Calculated properties

Formula  Symmetry  System  Functional  Net spin on all the B atoms [electrons]  Net spin on all the Be atoms [electrons]  Net spin on all the N atoms [electrons]
BN  F-43m  Be on B's site next to a vacancy of N, charge +1, spin 1/2, about C3v symmetry  r2SCAN on HSE06 geometries  0.69  0.11  0.20